monoclinic Ge2NbNiSi2 [C2]; DFT-r2SCAN; electronic density of states near the Fermi level (within about 0.2 eV): 0.642 states/eV per atom
tetragonal NbO6Pb2Sb [P4/mmm]; WC; electronic density of states near the Fermi level (within about 0.2 eV): 0.214 states/eV per atom
orthorhombic FePRu [Amm2]; DFT-PBE; electronic density of states near the Fermi level (within about 0.2 eV): 0.887 states/eV per atom; spin polarisation in the vicinity of the Fermi level: -6.24 %; maximum atom-resolved spin moment: 2.407 μB
tetragonal Mo2Ta [I4/mmm]; DFT (LDA); electronic density of states near the Fermi level (within about 0.2 eV): 0.435 states/eV per atom; Fermi-surface average of vF: 7.988 10⁵ m/s
hexagonal BiMn6Sn [P-6m2], under biaxial strain of -3% in the (11-20) plane; DFT-PBE (remark: doubtful); electronic density of states near the Fermi level (within about 0.2 eV): 0.806 states/eV per atom; spin polarisation in the vicinity of the Fermi level: 10.81 %
orthorhombic N2VW [Pmn21]; DFT-PBEsol; electronic density of states near the Fermi level (within about 0.2 eV): 0.638 states/eV per atom
A15 Nb3Pt [Pm-3n], +3% biaxial strain in the (111) plane; DFT-r2SCAN; electronic density of states near the Fermi level (within about 0.2 eV): 1.172 states/eV per atom; E(ε) − E(0): 26.02 meV atom⁻¹; half-trace of the in-plane stress tensor (compression negative): 8.101 GPa
hexagonal NNb [P63mc]; PW91; electronic density of states near the Fermi level (within about 0.2 eV): 0.307 states/eV per atom; Fermi-surface average of vF: 3.148 10⁵ m/s
orthorhombic ordered Hf0.5Ti0.5Si [Pmc21], +1.2% [100] uniaxial strain; DFT-r2SCAN; electronic density of states near the Fermi level (within about 0.2 eV): 0.237 states/eV per atom
orthorhombic ordered TiSe0.5S0.5 [Pmm2], under biaxial strain of +3.6% in the (010) plane; DFT-r2SCAN (remark: doubtful); electronic density of states near the Fermi level (within about 0.2 eV): 0.146 states/eV per atom
Bi2RuFeO6 [P4/mmm]; DFT-PBEsol; electronic density of states near the Fermi level (within about 0.2 eV): 0.454 states/eV per atom; spin polarisation in the vicinity of the Fermi level: -47.39 %; maximum atom-resolved spin moment: 3.326 μB
orthorhombic CNTi2 [Pmm2]; PW91; electronic density of states near the Fermi level (within about 0.2 eV): 0.742 states/eV per atom; Fermi-surface average of vF: 2.301 10⁵ m/s
Ni3AuCu2Sn2 [Pm]; revPBE; electronic density of states near the Fermi level (within about 0.2 eV): 0.566 states/eV per atom
orthorhombic AuCu2Sn [Pmmn], sheared by +3.38% between the [001] and [010] axes; DFT-r2SCAN; electronic density of states near the Fermi level (within about 0.2 eV): 0.250 states/eV per atom; E(ε) − E(0): 1.116 meV atom⁻¹; shear stress σs: 0.722 GPa
In2PSb [P3m1]; SCAN (remark: doubtful: the k-mesh, or the interpolation on it, may be too coarse); electronic density of states near the Fermi level (within about 0.2 eV): 0.043 states/eV per atom
cubic SbSn [Fm-3m], cell parameters taken from SnAs; DFT-r2SCAN; electronic density of states near the Fermi level (within about 0.2 eV): 0.283 states/eV per atom; Fermi-surface average of vF: 17.36 10⁵ m/s
Sr2In2AlPb [P3m1], +1.2% uniaxial strain along [1-100]; DFT (LDA); electronic density of states near the Fermi level (within about 0.2 eV): 0.460 states/eV per atom; E(ε) − E(0): 0.673 meV atom⁻¹; stress along the uniaxial loading direction (positive for tension): 0.534 GPa
tetragonal PtYZn [I4mm]; DFT-PBEsol; electronic density of states near the Fermi level (within about 0.2 eV): 0.447 states/eV per atom; Fermi-surface average of vF: 5.205 10⁵ m/s
rhombohedral AsSbSnZn [R3m], -2% [1-100] uniaxial strain; r2SCAN+SOC; electronic density of states near the Fermi level (within about 0.2 eV): 0.032 states/eV per atom
hexagonal Au2In [P63/mmc]; PBE+SOC; electronic density of states near the Fermi level (within about 0.2 eV): 0.294 states/eV per atom
hexagonal N2SnTi4Zn [P-6m2], under biaxial strain of -1% in the (0001) plane; DFT-PBE; electronic density of states near the Fermi level (within about 0.2 eV): 0.540 states/eV per atom
cubic FeNi6Pt [Fm-3m]; DFT-PBEsol; electronic density of states near the Fermi level (within about 0.2 eV): 1.147 states/eV per atom; spin polarisation in the vicinity of the Fermi level: -67.92 %; Voigt–Reuss–Hill shear modulus: 103.2 GPa; modulus of elasticity (Hill average): 269.4 GPa; second-order elastic constant C11: 315.1 GPa; second-order elastic constant C12: 187.5 GPa
monoclinic NiPdPt2Si4 [Pm], (001)-plane biaxial strain: +1.5%, cell clamped out of plane; DFT-PBEsol; electronic density of states near the Fermi level (within about 0.2 eV): 0.262 states/eV per atom; E(ε) − E(0): 7.752 meV atom⁻¹; half-trace of the in-plane stress tensor (compression negative): 5.764 GPa
monoclinic ordered Ta0.25Nb0.75As0.5P0.5 [Cm]; DFT-PBE; electronic density of states near the Fermi level (within about 0.2 eV): 0.181 states/eV per atom